First-principles data

Task: estimate the r2SCAN on HSE06 geometries result for interstitial O next to interstitial O in α-Al2O3 in R-3c (charge +2, spin 1, about C1 symmetry).
Answer: integrated spin density summed over all Al sites -0.02 electrons and integrated spin density summed over all O sites 2.02 electrons